transition-state theory on rev-vdW-DF2//r2SCAN+rVV10 gives the reaction Me* → CH2* + H* (ligand's decomposition on a metal; following CH4 → Me* + H) on bare Al(111) (1.10 nm² cell) a base-10 logarithm of the barrier-crossing rate constant in s⁻¹ at 100 °C of -9.9, a base-10 logarithm of the barrier-crossing rate constant in s⁻¹ at 200 °C of -5.2, a base-10 logarithm of the barrier-crossing rate constant in s⁻¹ at 300 °C of -2.2 and a base-10 logarithm of the barrier-crossing rate constant in s⁻¹ at 400 °C of 0.0.